Calculated properties

(100) Cr3Fe4 surface in C2/m, t_film = 12.4 Å
functional: PBEsol
remark: doubtful
N(E) within ~0.2 eV of EF: 1.068 states/eV per atom
spin polarisation near the Fermi level: 23.54 %
largest on-site spin moment: 2.793 Bohr magnetons